First-principles data

According to DFT-HSE06, Ca on Al's site next to Ca on Al's site in alpha-Al2O3 [R-3c] has a binding energy (positive if they attract) (Fermi level at mid-gap) of -0.41 eV, a binding energy (positive if they attract) (Fermi level at the conduction band's bottom) of -0.41 eV and a binding energy (positive if they attract) (between neutral defects) of 0.94 eV.

According to DFT-HSE06, Si on Hf's site next to W on Hf's site in monoclinic HfO2 [P21/c] has a binding energy (positive if they attract) (Si_Hf(+1) + W_Hf(+2) → Si_Hf–W_Hf(+3)) of 0.33 eV, a binding energy (positive if they attract) (Si_Hf(0) + W_Hf(+2) → Si_Hf–W_Hf(+2)) of 0.81 eV, a binding energy (positive if they attract) (Si_Hf(0) + W_Hf(+1) → Si_Hf–W_Hf(+1)) of 0.43 eV, a binding energy (positive if they attract) (Si_Hf(0) + W_Hf(0) → Si_Hf–W_Hf(0)) of 0.05 eV, a binding energy (positive if they attract) (Si_Hf(-1) + W_Hf(0) → Si_Hf–W_Hf(-1)) of 0.03 eV and a binding energy (positive if they attract) (Si_Hf(-1) + W_Hf(-1) → Si_Hf–W_Hf(-2)) of 0.07 eV.